DFT results

| Crystal | Case | Method | Remark | Result |
|---|---|---|---|---|
| the reaction Ni(cyclo[C(CHCH3)CHCHCHCH])(EtCp)* → Ni(EtCp)* + cyclo[C(CHCH3)CHCHCHCH]* on Ni/Si-terminated NiSi(010) (axes b < a < c) | - | optB88-vdW//rev-vdW-DF2 | the same calculation in rev-vdW-DF2 missed its lab check; an adsorbate's ring lies on the surface, and has nearly left its metal; the surface itself rearranges | activation barrier relative to the adsorbed reactant 0.38 eV |
| Si<sub>3</sub>N<sub>4</sub>/Si(001) interface | Si atom (bonded to 1 H at 1.48 Å, 2 N at 1.73 to 1.75 Å and 1 Si at 2.41 Å; bonded to the added H; 0.2 Å into the amorphous Si3N4 from the interface) at interstitial H (charge -1; 0.8 Å into the Si from the interface) in a stack | PBEsol ΔSCF on HSE06 geometries | atoms' shifts narrowly missed their lab check; one small model of the interface; the frozen core made Si's shifts 12% too large in test molecules; includes this model's interface dipole | Si 2p core-level shift relative to the mean binding energy inside defect-free Si 0.56 eV; silicon 2p chemical shift excluding final-state screening, referred to the average photoemission line inside the Si without the defect -0.11 eV; core-hole relaxation contribution to the Si 2p photoelectron binding-energy shift, with zero at the mean line inside the defect-free silicon 0.67 eV |
| Al diffusion along the coincidence interface of Cu(111) with Mo(110) | matched at 10:8 surface cells, rotated by 5.3°, Mo strained by 0.3% and -1.7% | r²SCAN | this method missed its lab check; an idealized interface | activation energy for diffusion along [-101] (including any defect formation energy) 1.83 eV; activation energy for diffusion along [1-21] (including any defect formation energy) 1.78 eV; minimum activation energy over directions, referenced to bulk diffusion -0.10 eV; activation energy in the easiest direction minus the bulk value, plus the segregation energy -0.33 eV |
| Si (silicon) | Sb<sub>Si</sub>–Pt<sub>Si</sub> pair, charge 0, spin 1/2, about Cs symmetry, nucleus: Si with 4 Si at 2.35 to 2.37 Å, 5.94 Å from the atom with the most spin, mean of 2 alike | HSE | the isotropic part lacks core polarization | smallest-magnitude principal value of the ²⁹Si hyperfine tensor -17.9 MHz; middle principal silicon-29 HFC value by magnitude -18.3 MHz; largest-magnitude principal value of the ²⁹Si hyperfine tensor -25.9 MHz |
| α-cristobalite SiO2(101) with 4.9 single silanols per nm² | reaction O-H* + CoCp(CO)2 → O-Co(CO)2* + CpH (first ligand exchange), 1.63 nm² cell | transition-state theory on rev-vdW-DF2//r2SCAN+rVV10 | r2SCAN+rVV10 missed its lab check on barriers; a spin crossing wasn't calculated; the products lie above the transition state | log10(k/s⁻¹) from the adsorbed state at 100 °C -10.7; log10(k/s⁻¹) from the adsorbed state at 200 °C -5.8; log10(k/s⁻¹) from the adsorbed state at 300 °C -2.6; log10(k/s⁻¹) from the adsorbed state at 400 °C -0.4 |
| NH<sub>3</sub> adsorbed on the (321) face of molybdenum with an existing adlayer of 1.8 acac/nm² | 1.67 nm² cell, acac: acetylacetonate | r2SCAN+rVV10//rev-vdW-DF2 | the same calculation in rev-vdW-DF2 missed its lab check on clean surfaces; the layer has a lower arrangement that the search missed; the clean surface's cell may differ in width | adsorption energy relative to that on the clean surface (positive = destabilized) 0.03 eV |
| reaction Ru(CH2CHCHCH2)(PhEt)* + O* → Ru(CH2CHCHCH)(PhEt)* + OH* on Ru(10-15) precovered with 5.9 O per nm² | 1.69 nm² cell, PhEt: ethylbenzene | rev-vdW-DF2 | this method missed its lab check on clean surfaces' barriers; the layer rearranges into a higher form than its reference, and a lower one may exist; the search may have missed a lower arrangement of the layer | E<sub>a</sub> relative to separately adsorbed reactants 1.16 eV |
| reaction Ti(N(CH3)2)3(Cp)* → Ti(cyclo[CCHCHCHCH])(N(CH3)2)3* + H* on Si-terminated C54-TiSi2(111) precovered with 3.3 N(CH3)2 per nm² | A = 1.82 nm² | rev-vdW-DF2 | this method missed its lab check on clean surfaces' barriers; the barrier may be far too high, as the top wasn't joined to the reactant; no saddle, as the path falls straight to the products | maximum energy along the proposed reaction path, relative to the adsorbed reactant 1.92 eV; top of the proposed energy profile, with the gas-phase reactant as the zero of energy 1.23 eV |
| Nb (niobium) | Ta<sub>Nb</sub> | GGA-PBEsol | a doubtful electronic state; this method missed its lab check | triply degenerate eigenvalue of the elastic dipole tensor (> 0 for dilatation of the crystal) 0.2 eV |
| baddeleyite (zirconia) | Ta<sub>Zr</sub>–Sc<sub>Zr</sub> pair, charge -1, spin 1/2, about C1 symmetry, nucleus: Ta with 7 O at 2.02 to 2.24 Å, part of the defect and with the most spin | HSE | transition-metal guests' couplings missed their lab check; much of the isotropic part may be the PAW potential's error; the PAW potential made test molecules' isotropic parts too large; the orbital term is left out, and may be large; the isotropic part lacks core polarization; in a test radical the isotropic part was over 25% off the all-electron value | smallest-magnitude principal value of the ¹⁸¹Ta hyperfine coupling tensor -298 MHz; intermediate-magnitude principal value of the ¹⁸¹Ta hyperfine coupling tensor -452 MHz; ¹⁸¹Ta hyperfine tensor principal value of largest magnitude -560 MHz |
| SiH<sub>3</sub>Cl* → SiH<sub>3</sub>* + Cl* step on Si-terminated TaSi<sub>2</sub>(10-12) at a CH<sub>3</sub>O precoverage of 7.9 nm⁻² | A = 1.53 nm² | harmonic transition-state theory on rev-vdW-DF2 | this method missed its lab check on clean surfaces' barriers; the surface itself rearranges; an adsorbed state may be short-lived; it may split as it lands; the layer has a lower arrangement that the search missed; the search may have missed a lower arrangement of the layer; may include a further rebuilding of the surface; no saddle, and the path may rise further | log10 of the forward rate coefficient in s⁻¹ at 200 °C 8.9; log10 of the forward rate coefficient in s⁻¹ at 300 °C 9.6; log10 of the forward rate coefficient in s⁻¹ at 400 °C 10.1 |
| bare monoclinic HfO2(-111) | etch step *HfCl + HCl(g) → *HfCl-Cl + H (on 1 O), where Cl is shared with Hf (HCl splitting its H-Cl bond; once the site has reacted with 1 HCl), 1.31 nm² cell | ωB97M-V//r2SCAN+rVV10 | not checked against measurements | reactant adsorption energy before reaction (negative means binding) -0.66 eV |